First-principles data

| formula | symmetry | case | method | result |
|---|---|---|---|---|
| Sr3Ca12Mg | P4/mmm | - | DFT (r2SCAN) | plasma frequency 2.86 eV; rms Fermi velocity 3.21 ×10⁵ m/s; resistivity times mean free path 21.2 ×10⁻¹⁶ Ω m²; lowest plasma frequency 2.46 eV; highest plasma frequency 3.04 eV; resistivity times mean free path along best axis 19.1 ×10⁻¹⁶ Ω m² |
| Al4IrRhSc2 | Amm2, No. 38 | - | DFT (r2SCAN) | electrons per atom (filled shells, Al 3p) 2.3; band centre from the Fermi level (filled shells, Al 3p) -3.18 eV |
| PtNiLa2O6 | C2/m, No. 12 | - | r2SCAN+U | hole mass (along b) 1.5 m_e; hole mass (at 8° from the normal to the bc plane) 2.2 m_e; hole mass (at 8° from c) 2.6 m_e |
| Pd5Ag2 | R-3m | - | DFT (r2SCAN) | net magnetic moment 0.00 μB per atom |
| Cr2ScB6 | Immm, No. 71 | - | DFT (r2SCAN) | mean Bader basin volume (Sc) 10.5 Å³; mean Bader basin volume (Cr) 8.4 Å³; mean Bader basin volume (B) 8.6 Å³ |
| SnCa2GeN4 | Pmn21, No. 31 | - | DFT (r2SCAN) | electrons per atom (filled shells, Ge 4p) 1.2; band centre from the valence band top (filled shells, Ge 4p) -3.40 eV; electrons per atom (filled shells, N 2p) 4.5; band centre from the valence band top (filled shells, N 2p) -1.80 eV |
| Rh2CrO6 | P-31m, No. 162 | - | DFT (r2SCAN) | plasma frequency 1.53 eV; rms Fermi velocity 1.62 ×10⁵ m/s; resistivity times mean free path 37.2 ×10⁻¹⁶ Ω m²; lowest plasma frequency 1.50 eV; highest plasma frequency 1.60 eV; resistivity times mean free path along best axis 35.5 ×10⁻¹⁶ Ω m² |
| UAc2Rb3S6 | C2/m, No. 12 | - | r2SCAN+rVV10 | volume 31.3 Å³ per atom |
| Zn3AuPtNiZr3 | P-6, No. 174 | - | DFT (r2SCAN) | interband ε2 (3 eV) 14; interband ε2 (5 eV) 9.3 |
| NbBaTl2Cl8 | P2/m, No. 10 | - | r2SCAN+rVV10 | electron density of states mass 2.9 m_e; effective density of conduction states at 300 K 1.3e+20 per cm³; distance to the next conduction band of its spin 0.11 eV; hole mass 36 m_e; hole density of states mass 14 m_e; effective density of valence states at 300 K 1.3e+21 per cm³ |
| La4Mg7Sn6 | C2/m | 119Sn Mössbauer spectrum | DFT (r2SCAN) | mean isomer shift against CaSnO3 or SnO2 1.85 mm/s |
| Co2ScP2 | P4/nmm, No. 129 | - | DFT (r2SCAN) | wavelength (dip in reflectance) 630 nm; reflectance (dip in reflectance) 45 % |
| Be2CdKF8 | C2/m, No. 12 | - | DFT (r2SCAN) | electron mass (at 4° from [101]) 5.0 m_e |
| Th4GeAsSe2 | P2/m, No. 10 | - | r2SCAN+rVV10 | electrons per atom (filled shells, Se 4p) 4.3; band centre from the Fermi level (filled shells, Se 4p) -4.95 eV |
| ZnCo3B2 | C2/m, No. 12 | - | DFT (r2SCAN) | formation energy -0.17 eV per atom |
| Tl2AlF5 | Cmcm | - | DFT (r2SCAN) | mean Bader charge (Tl) 0.89 e; mean Bader charge (Al) 2.64 e; mean Bader charge (F) -0.88 e |